DFT results

r²SCAN+rVV10 gives YBiTe3 (R-3m) an enthalpy of formation of -0.94 eV/atom.
r²SCAN+rVV10 gives NbRhSi (Pnma, #62) an enthalpy of formation of -0.94 eV/atom.
r²SCAN+rVV10 predicts that InTe2 (Pnnm, #58) has an enthalpy of formation of -0.29 eV/atom.
r²SCAN+rVV10 predicts that BaSe2S (P-421m) has an enthalpy of formation of -1.24 eV/atom.
r²SCAN+rVV10 predicts that TiMo2C2 (C2/c) has an enthalpy of formation of -0.42 eV/atom.
HSE gives BaNb2O6 (Pbam, #55) an enthalpy of formation of -2.96 eV/atom.
r²SCAN predicts that Eu2Mo3O12 (C2/c, #15) has an enthalpy of formation of -2.52 eV/atom.
HSE predicts that Sr7AgTi6Ir2O24 (P1, #1) has an enthalpy of formation of -2.70 eV/atom.
r²SCAN+rVV10 predicts that K3Ag4Te4 (Pbam, #55) has an enthalpy of formation of -0.62 eV/atom.
revTPSS predicts that CuAu (Imma, #74) has an enthalpy of formation of -0.04 eV/atom. Measurements on CuAu (phase not stated) find a formation enthalpy of -4.46 kcal/mol (298.15 K).
r²SCANh gives Sr7CaCu16Si8Se32 (P1) an enthalpy of formation of -0.90 eV/atom.
HSE gives ThB4O8 (C2/c, #15) an enthalpy of formation of -2.86 eV/atom.
r²SCAN predicts that Cu3AsS4 (P-43m, #215) has an enthalpy of formation of -0.27 eV/atom. In experiments on Cu3AsS4 (enargite, Pmn21), the formation enthalpy is -179 kJ/mol (298.15 K).
r²SCAN gives K3Au3Ga (C2/m, #12) an enthalpy of formation of -0.33 eV/atom.
HSE06+D3 predicts that Cs3BP2 (C2/c) has an enthalpy of formation of -0.51 eV/atom.
r²SCAN predicts that Ag2HgSnTe3S (Cm, #8) has an enthalpy of formation of -0.20 eV/atom.